First-principles data

Compound & Space group & Functional & Remark & Result \\
\hline
AuCu5Sn2 & Pmm2, No. 25 & r2SCAN & - & density of states within about 0.2 eV of the Fermi level 0.251 states/eV per atom \\
Ti8Ni & I4/mmm, No. 139 & r2SCAN & - & density of states within about 0.2 eV of the Fermi level 1.691 states/eV per atom \\
Al3AsSb2 & Cm & HSEsol & - & density of states within about 0.2 eV of the Fermi level 0.407 states/eV per atom \\
Mn7NiN2 & P4/mmm, No. 123 & PBEsol & doubtful & density of states within about 0.2 eV of the Fermi level 0.952 states/eV per atom; spin polarisation near the Fermi level -31.62 %; largest spin moment on one atom 2.776 μB \\